Relaxed structures from a DFT study of interstitial F at the coincidence interface of Si-terminated CoSi2(111) with Si-terminated 3C-SiC(111)

They can include metastable forms and reference structures, such as a clean host or a free molecule. Learned potentials proposed many of the starting structures, and made any amorphous part.

A slab (C52Co36FSi124, net moment 1 μB), relaxed in r2SCAN with the first 53 atoms held:
213
Lattice="11.2757 0 0 -5.6379 9.765 0 0 0 33.52" pbc="T T F"
Si 0.004 0 13.895
Si 6.061 1.487 14.012
Si 0.769 2.977 14.017
Si 3.901 3.776 14.012
Si 6.963 4.503 14.012
Si -1.332 5.278 14.03
Si 1.738 5.97 14.03
Si -3.438 7.615 14.017
Si -0.395 8.283 14.03
Si 2.681 8.939 14.017
Si 2.999 0.852 14.07
Si 9.044 2.168 14.07
Si 4.882 6.745 14.07
C 9.593 0.386 14.632
C 1.181 1.268 14.632
C -0.994 3.494 14.591
C 2.13 4.197 14.561
C -3.062 5.826 14.561
C 3.115 7.154 14.591
C 6.151 8.112 14.632
C -2.11 8.883 14.591
C 0.944 9.508 14.561
C 4.352 2.074 14.696
C 7.309 2.729 14.696
C 5.264 4.963 14.696
C 0.004 6.51 14.671
Si 5.642 3.255 16.244
Si 0.004 0 16.348
Si -1.45 3.329 16.417
Si 2.08 3.745 16.365
Si -3.429 6.095 16.365
Si 3.485 6.842 16.417
Si -2.024 9.36 16.417
Si 1.361 9.69 16.365
Si 0.004 6.51 16.596
Co 0.56 2.131 16.913
Co 3.724 2.077 16.869
Co 7.621 2.183 16.869
Co 5.58 5.505 16.869
Co -4.067 8.218 16.913
Co 3.518 9.182 16.913
Co -1.726 5.23 17.536
Co 1.977 5.653 17.536
Co -0.24 8.648 17.536
Si 2.005 0.775 17.835
Si 9.608 1.346 17.835
Si 5.312 7.645 17.835
Si 5.624 1.184 17.851
Si 0.259 4.25 17.872
Si 3.857 4.306 17.851
Si 7.444 4.276 17.851
Si -2.081 7.419 17.872
Si 1.834 7.861 17.872
Si 0 -0.001 6.504
Si 3.037 0.752 6.504
Si 6.074 1.502 6.512
Si 9.109 2.252 6.503
Si 0.878 3.01 6.504
Si 3.914 3.759 6.513
Si 6.946 4.509 6.514
Si -1.298 5.26 6.5
Si 1.74 6.007 6.501
Si 4.777 6.758 6.506
Si -3.462 7.508 6.505
Si -0.429 8.264 6.5
Si 2.599 9.009 6.505
C 9.538 0.496 7.092
C 1.301 1.254 7.092
C 4.338 2.002 7.103
C 7.377 2.755 7.103
C -0.861 3.506 7.087
C 2.179 4.26 7.102
C 5.214 5.01 7.108
C -3.026 5.757 7.105
C 0.006 6.51 7.09
C 3.041 7.257 7.093
C 6.081 8.011 7.093
C -2.161 8.764 7.091
C 0.868 9.514 7.103
Si 9.538 0.494 8.994
Si 1.3 1.259 8.994
Si 4.335 2.005 9.007
Si 7.377 2.75 9.007
Si -0.864 3.506 8.991
Si 2.174 4.265 9.006
Si 5.214 5.011 9.01
Si -3.023 5.756 9.007
Si 0.005 6.51 8.994
Si 3.04 7.258 8.995
Si 6.084 8.012 8.995
Si -2.161 8.765 8.994
Si 0.865 9.51 9.006
C 4.766 0.251 9.623
C 7.804 0.992 9.617
C -0.443 1.754 9.596
C 2.599 2.514 9.617
C 5.641 3.255 9.615
C 8.682 3.998 9.622
C 0.434 4.76 9.608
C 3.479 5.516 9.624
C 6.522 6.261 9.618
C -1.725 7.013 9.61
C 1.305 7.757 9.61
C 4.345 8.502 9.597
C -3.891 9.274 9.597
Si 4.756 0.255 11.525
Si 7.801 0.972 11.515
Si -0.453 1.754 11.487
Si 2.584 2.526 11.515
Si 5.642 3.255 11.507
Si 8.683 3.988 11.525
Si 0.426 4.761 11.507
Si 3.487 5.523 11.526
Si 6.54 6.268 11.516
Si -1.722 7.02 11.508
Si 1.308 7.75 11.508
Si 4.352 8.493 11.488
Si -3.887 9.284 11.487
C 0.004 0 12.041
C 3.019 0.794 12.146
C 6.059 1.5 12.123
C 9.085 2.214 12.146
C 0.829 3.007 12.113
C 3.913 3.772 12.123
C 6.954 4.494 12.123
C -1.302 5.266 12.13
C 1.734 6.001 12.131
C 4.822 6.758 12.146
C -3.442 7.547 12.114
C -0.42 8.264 12.131
C 2.625 8.977 12.113
Si 0.165 2.141 19.314
Si 3.759 2.136 19.301
Si 7.554 2.18 19.304
Si 5.618 5.445 19.304
Si -3.856 8.556 19.316
Si 3.709 8.828 19.316
Si 1.876 5.366 19.681
Si -1.917 5.469 19.682
Si 0.065 8.702 19.682
Co 1.946 0.961 20.091
Co 5.684 1.135 20.13
Co 9.479 1.195 20.086
Co 3.786 4.279 20.128
Co 7.463 4.351 20.12
Co 5.507 7.604 20.088
Co -0.034 4.298 20.153
Co 1.943 7.58 20.153
Co -1.888 7.657 20.156
Si 7.596 0.059 20.938
Si 1.903 3.162 20.933
Si 7.433 6.541 20.927
Si -5.633 9.764 20.912
Si 3.816 0.043 20.997
Si 5.646 3.257 20.957
Si 9.343 3.277 20.984
Si 3.773 6.447 20.995
Si 0.008 6.511 21.005
Si 1.899 1.056 22.447
Si 9.423 1.103 22.443
Si 5.62 7.594 22.444
Si 5.664 1.093 22.476
Si 0.004 4.332 22.483
Si 3.775 4.327 22.474
Si 7.515 4.342 22.464
Si -1.871 7.601 22.486
Si 1.903 7.592 22.488
Co 7.548 0 23.218
Co 1.885 3.237 23.214
Co -1.884 3.266 23.243
Co 5.655 3.256 23.239
Co -3.76 6.515 23.2
Co -5.63 9.759 23.22
Co 3.789 0.001 23.266
Co 0.013 6.509 23.255
Co 3.764 6.491 23.261
Si 0.004 2.166 23.983
Si 3.765 2.17 23.993
Si 7.533 2.165 24.029
Si -1.874 5.436 24.042
Si 5.651 5.428 24.028
Si -3.745 8.682 23.986
Si 3.772 8.668 24.031
Si 1.881 5.412 24.054
Si 0.031 8.675 24.057
Si 1.89 3.248 25.548
Si -1.885 3.269 25.535
Si 5.668 3.263 25.543
Si -3.748 6.493 25.511
Si 1.895 9.763 25.534
Si 0.013 6.507 25.55
Si 3.765 6.504 25.556
Si -5.625 9.762 25.554
Si -1.859 9.758 25.581
Co 0.002 2.172 26.239
Co 3.786 2.179 26.247
Co -3.749 8.662 26.242
Co 7.528 2.169 26.315
Co -1.88 5.429 26.334
Co 1.889 5.412 26.348
Co 5.659 5.42 26.314
Co 0.029 8.677 26.35
Co 3.769 8.679 26.32
Si 9.409 1.093 26.942
Si 5.656 7.588 26.941
Si 1.895 1.08 27
Si 5.654 1.088 26.96
Si -0.005 4.332 26.963
Si 3.781 4.336 26.955
Si 7.531 4.336 26.993
Si -1.869 7.596 26.968
Si 1.9 7.583 27.001
F 1.888 1.094 28.607

A slab (C52Co36FSi124, net moment 11.7 μB), relaxed in r2SCAN with the first 53 atoms held:
213
Lattice="11.2757 0 0 -5.6379 9.765 0 0 0 33.52" pbc="T T F"
Si 0.004 0 13.895
Si 6.061 1.487 14.012
Si 0.769 2.977 14.017
Si 3.901 3.776 14.012
Si 6.963 4.503 14.012
Si -1.332 5.278 14.03
Si 1.738 5.97 14.03
Si -3.438 7.615 14.017
Si -0.395 8.283 14.03
Si 2.681 8.939 14.017
Si 2.999 0.852 14.07
Si 9.044 2.168 14.07
Si 4.882 6.745 14.07
C 9.593 0.386 14.632
C 1.181 1.268 14.632
C -0.994 3.494 14.591
C 2.13 4.197 14.561
C -3.062 5.826 14.561
C 3.115 7.154 14.591
C 6.151 8.112 14.632
C -2.11 8.883 14.591
C 0.944 9.508 14.561
C 4.352 2.074 14.696
C 7.309 2.729 14.696
C 5.264 4.963 14.696
C 0.004 6.51 14.671
Si 5.642 3.255 16.244
Si 0.004 0 16.348
Si -1.45 3.329 16.417
Si 2.08 3.745 16.365
Si -3.429 6.095 16.365
Si 3.485 6.842 16.417
Si -2.024 9.36 16.417
Si 1.361 9.69 16.365
Si 0.004 6.51 16.596
Co 0.56 2.131 16.913
Co 3.724 2.077 16.869
Co 7.621 2.183 16.869
Co 5.58 5.505 16.869
Co -4.067 8.218 16.913
Co 3.518 9.182 16.913
Co -1.726 5.23 17.536
Co 1.977 5.653 17.536
Co -0.24 8.648 17.536
Si 2.005 0.775 17.835
Si 9.608 1.346 17.835
Si 5.312 7.645 17.835
Si 5.624 1.184 17.851
Si 0.259 4.25 17.872
Si 3.857 4.306 17.851
Si 7.444 4.276 17.851
Si -2.081 7.419 17.872
Si 1.834 7.861 17.872
F 3.043 0.759 4.909
Si 0.004 -0.001 6.502
Si 3.04 0.753 6.509
Si 6.074 1.502 6.509
Si 9.108 2.253 6.502
Si 0.873 3.01 6.501
Si 3.907 3.758 6.509
Si 6.944 4.506 6.51
Si -1.298 5.259 6.497
Si 1.737 6.01 6.497
Si 4.776 6.757 6.502
Si -3.463 7.508 6.501
Si -0.428 8.264 6.496
Si 2.603 9.013 6.501
C 9.543 0.499 7.094
C 1.318 1.252 7.087
C 4.328 1.994 7.099
C 7.376 2.753 7.107
C -0.865 3.506 7.092
C 2.172 4.262 7.103
C 5.21 5.008 7.107
C -3.029 5.757 7.104
C 0.002 6.511 7.091
C 3.039 7.26 7.092
C 6.078 8.01 7.094
C -2.166 8.779 7.085
C 0.87 9.514 7.103
Si 9.54 0.494 8.996
Si 1.302 1.26 8.993
Si 4.336 2.006 9.006
Si 7.377 2.749 9.009
Si -0.866 3.508 8.994
Si 2.171 4.266 9.007
Si 5.213 5.011 9.009
Si -3.025 5.755 9.006
Si 0.004 6.511 8.995
Si 3.039 7.259 8.994
Si 6.083 8.011 8.996
Si -2.162 8.764 8.991
Si 0.865 9.51 9.006
C 4.766 0.251 9.622
C 7.805 0.991 9.617
C -0.44 1.755 9.593
C 2.599 2.515 9.617
C 5.64 3.254 9.613
C 8.681 3.999 9.623
C 0.433 4.761 9.609
C 3.478 5.516 9.623
C 6.522 6.26 9.617
C -1.726 7.015 9.606
C 1.304 7.757 9.609
C 4.344 8.502 9.596
C -3.891 9.273 9.596
Si 4.756 0.255 11.525
Si 7.802 0.972 11.515
Si -0.452 1.754 11.486
Si 2.584 2.527 11.515
Si 5.641 3.255 11.507
Si 8.683 3.988 11.525
Si 0.425 4.761 11.508
Si 3.486 5.523 11.525
Si 6.539 6.268 11.515
Si -1.722 7.021 11.507
Si 1.308 7.75 11.508
Si 4.352 8.493 11.488
Si -3.887 9.284 11.487
C 0.004 0 12.04
C 3.018 0.794 12.145
C 6.059 1.5 12.122
C 9.086 2.214 12.144
C 0.829 3.008 12.112
C 3.913 3.772 12.122
C 6.953 4.494 12.122
C -1.303 5.267 12.129
C 1.734 6.001 12.13
C 4.822 6.758 12.145
C -3.442 7.547 12.112
C -0.421 8.263 12.13
C 2.625 8.976 12.113
Si 0.163 2.141 19.316
Si 3.759 2.137 19.304
Si 7.553 2.182 19.304
Si 5.618 5.445 19.305
Si -3.857 8.557 19.317
Si 3.708 8.83 19.317
Si 1.874 5.362 19.683
Si -1.922 5.466 19.683
Si 0.064 8.704 19.683
Co 1.946 0.961 20.085
Co 5.685 1.137 20.127
Co 9.478 1.199 20.085
Co 3.787 4.278 20.126
Co 7.458 4.351 20.127
Co 1.942 7.578 20.149
Co 5.505 7.604 20.085
Co -0.038 4.296 20.152
Co -1.889 7.655 20.151
Si 0.005 0 20.915
Si 7.596 0.062 20.937
Si 1.901 3.159 20.937
Si 7.432 6.544 20.937
Si 3.815 0.043 20.996
Si 5.643 3.256 20.97
Si 9.339 3.278 20.996
Si 3.774 6.444 20.994
Si 0.005 6.509 21.005
Si 1.897 1.057 22.445
Si 9.425 1.104 22.445
Si 5.62 7.6 22.445
Si 5.659 1.094 22.477
Si 0.002 4.329 22.486
Si 3.771 4.324 22.477
Si 7.512 4.344 22.478
Si -1.875 7.605 22.486
Si 1.9 7.593 22.485
Co 7.546 0.002 23.212
Co 1.882 3.234 23.212
Co -3.762 6.525 23.212
Co -5.628 9.763 23.216
Co 3.785 0.004 23.256
Co -1.883 3.265 23.256
Co 5.647 3.254 23.253
Co 0.009 6.509 23.251
Co 3.764 6.491 23.255
Si 0.001 2.168 24.03
Si 3.763 2.168 24.039
Si 7.53 2.165 24.04
Si 5.648 5.43 24.039
Si -3.745 8.687 24.032
Si 3.772 8.671 24.03
Si -1.878 5.438 24.053
Si 1.879 5.41 24.052
Si 0.025 8.677 24.053
Si 1.886 3.25 25.53
Si -3.751 6.512 25.53
Si 0.01 6.508 25.547
Si -5.629 9.764 25.532
Si 1.893 9.764 25.53
Si -1.871 3.259 25.553
Si 5.647 3.253 25.562
Si 3.762 6.506 25.552
Si -1.864 9.761 25.553
Co 0.011 2.166 26.315
Co 3.766 2.172 26.323
Co 7.524 2.165 26.324
Co -1.878 5.432 26.342
Co 1.886 5.412 26.341
Co 5.652 5.424 26.322
Co -3.752 8.678 26.316
Co 0.021 8.681 26.343
Co 3.769 8.682 26.315
Si 1.89 1.081 26.974
Si 5.645 1.083 26.99
Si 9.408 1.085 26.975
Si 0.001 4.337 26.996
Si 3.77 4.34 26.989
Si 7.527 4.337 26.989
Si -1.866 7.603 26.996
Si 1.896 7.586 26.996
Si 5.646 7.595 26.974

A slab (C52Co36FSi124, net moment 12.7 μB), relaxed in r2SCAN with the first 53 atoms held:
213
Lattice="11.2757 0 0 -5.6379 9.765 0 0 0 33.52" pbc="T T F"
Si 0.004 0 13.895
Si 6.061 1.487 14.012
Si 0.769 2.977 14.017
Si 3.901 3.776 14.012
Si 6.963 4.503 14.012
Si -1.332 5.278 14.03
Si 1.738 5.97 14.03
Si -3.438 7.615 14.017
Si -0.395 8.283 14.03
Si 2.681 8.939 14.017
Si 2.999 0.852 14.07
Si 9.044 2.168 14.07
Si 4.882 6.745 14.07
C 9.593 0.386 14.632
C 1.181 1.268 14.632
C -0.994 3.494 14.591
C 2.13 4.197 14.561
C -3.062 5.826 14.561
C 3.115 7.154 14.591
C 6.151 8.112 14.632
C -2.11 8.883 14.591
C 0.944 9.508 14.561
C 4.352 2.074 14.696
C 7.309 2.729 14.696
C 5.264 4.963 14.696
C 0.004 6.51 14.671
Si 5.642 3.255 16.244
Si 0.004 0 16.348
Si -1.45 3.329 16.417
Si 2.08 3.745 16.365
Si -3.429 6.095 16.365
Si 3.485 6.842 16.417
Si -2.024 9.36 16.417
Si 1.361 9.69 16.365
Si 0.004 6.51 16.596
Co 0.56 2.131 16.913
Co 3.724 2.077 16.869
Co 7.621 2.183 16.869
Co 5.58 5.505 16.869
Co -4.067 8.218 16.913
Co 3.518 9.182 16.913
Co -1.726 5.23 17.536
Co 1.977 5.653 17.536
Co -0.24 8.648 17.536
Si 2.005 0.775 17.835
Si 9.608 1.346 17.835
Si 5.312 7.645 17.835
Si 5.624 1.184 17.851
Si 0.259 4.25 17.872
Si 3.857 4.306 17.851
Si 7.444 4.276 17.851
Si -2.081 7.419 17.872
Si 1.834 7.861 17.872
Si 0.004 0 6.501
Si 3.04 0.754 6.501
Si 6.074 1.503 6.509
Si 9.109 2.253 6.501
Si 0.873 3.01 6.5
Si 3.908 3.757 6.509
Si 6.943 4.505 6.509
Si -1.298 5.259 6.496
Si 1.738 6.008 6.496
Si 4.776 6.759 6.501
Si -3.462 7.508 6.5
Si -0.429 8.263 6.496
Si 2.601 9.013 6.5
C 9.542 0.498 7.093
C 1.304 1.256 7.093
C 4.339 2.004 7.106
C 7.377 2.752 7.106
C -0.865 3.507 7.091
C 2.173 4.26 7.102
C 5.21 5.009 7.106
C -3.029 5.756 7.102
C 0.004 6.51 7.09
C 3.039 7.259 7.091
C 6.079 8.011 7.093
C -2.162 8.764 7.091
C 0.868 9.514 7.102
Si 9.54 0.494 8.996
Si 1.302 1.26 8.996
Si 4.335 2.006 9.009
Si 7.377 2.749 9.009
Si -0.866 3.507 8.994
Si 2.172 4.265 9.006
Si 5.213 5.011 9.009
Si -3.025 5.756 9.006
Si 0.004 6.51 8.994
Si 3.039 7.259 8.994
Si 6.083 8.012 8.996
Si -2.162 8.765 8.994
Si 0.864 9.51 9.006
C 4.766 0.251 9.622
C 7.804 0.991 9.617
C -0.442 1.755 9.596
C 2.599 2.515 9.617
C 5.642 3.255 9.615
C 8.681 3.999 9.622
C 0.433 4.761 9.609
C 3.478 5.516 9.622
C 6.522 6.26 9.617
C -1.726 7.013 9.609
C 1.304 7.757 9.609
C 4.344 8.502 9.596
C -3.891 9.274 9.596
Si 4.756 0.255 11.525
Si 7.801 0.972 11.515
Si -0.453 1.754 11.487
Si 2.584 2.526 11.515
Si 5.642 3.255 11.508
Si 8.683 3.988 11.525
Si 0.425 4.761 11.507
Si 3.486 5.523 11.525
Si 6.54 6.268 11.515
Si -1.722 7.02 11.508
Si 1.308 7.75 11.507
Si 4.351 8.493 11.487
Si -3.887 9.284 11.487
C 0.004 0 12.04
C 3.018 0.794 12.145
C 6.059 1.5 12.123
C 9.085 2.214 12.145
C 0.829 3.007 12.113
C 3.913 3.772 12.123
C 6.954 4.494 12.123
C -1.302 5.266 12.13
C 1.734 6.001 12.13
C 4.822 6.758 12.145
C -3.442 7.547 12.113
C -0.421 8.263 12.13
C 2.625 8.976 12.113
Si 0.165 2.141 19.314
Si 3.759 2.136 19.302
Si 7.554 2.18 19.304
Si 5.618 5.445 19.304
Si -3.856 8.556 19.316
Si 3.709 8.828 19.316
Si 1.876 5.366 19.682
Si -1.918 5.469 19.682
Si 0.065 8.703 19.682
Co 1.946 0.961 20.091
Co 5.684 1.135 20.13
Co 9.479 1.195 20.086
Co 3.786 4.279 20.127
Co 7.463 4.351 20.12
Co 5.507 7.604 20.088
Co -0.034 4.298 20.152
Co 1.943 7.58 20.153
Co -1.888 7.657 20.155
Si 7.596 0.059 20.938
Si 1.903 3.162 20.933
Si 7.433 6.541 20.928
Si -5.633 9.763 20.912
Si 3.816 0.043 20.997
Si 5.646 3.257 20.958
Si 9.343 3.277 20.984
Si 3.773 6.447 20.995
Si 0.008 6.511 21.005
Si 1.899 1.055 22.447
Si 9.423 1.103 22.443
Si 5.62 7.594 22.444
Si 5.664 1.093 22.476
Si 0.004 4.332 22.483
Si 3.776 4.327 22.474
Si 7.515 4.341 22.464
Si -1.871 7.601 22.486
Si 1.903 7.592 22.488
Co 7.548 0 23.218
Co 1.885 3.237 23.213
Co -1.884 3.266 23.244
Co 5.655 3.256 23.24
Co -3.76 6.515 23.2
Co -5.63 9.759 23.219
Co 3.789 0.001 23.266
Co 0.013 6.508 23.255
Co 3.764 6.491 23.261
Si 0.005 2.166 23.983
Si 3.766 2.17 23.993
Si 7.533 2.164 24.029
Si -1.874 5.436 24.042
Si 5.651 5.428 24.028
Si -3.745 8.682 23.986
Si 3.772 8.668 24.031
Si 1.881 5.411 24.054
Si 0.031 8.674 24.056
Si 1.891 3.248 25.548
Si -1.885 3.269 25.535
Si 5.668 3.263 25.543
Si -3.748 6.492 25.511
Si 0.013 6.506 25.55
Si 1.896 9.763 25.533
Si 3.765 6.504 25.556
Si -5.625 9.762 25.554
Si -1.859 9.757 25.581
Co 0.002 2.172 26.239
Co 3.785 2.179 26.247
Co -3.749 8.661 26.242
Co 7.528 2.168 26.315
Co -1.88 5.429 26.334
Co 1.889 5.412 26.348
Co 5.659 5.42 26.314
Co 0.029 8.676 26.35
Co 3.769 8.678 26.32
Si 9.409 1.093 26.943
Si 5.656 7.587 26.941
Si 1.895 1.079 26.999
Si 5.654 1.087 26.96
Si -0.005 4.332 26.964
Si 3.781 4.335 26.956
Si 7.531 4.335 26.993
Si -1.868 7.595 26.968
Si 1.9 7.582 27.001
F 1.888 1.092 28.606
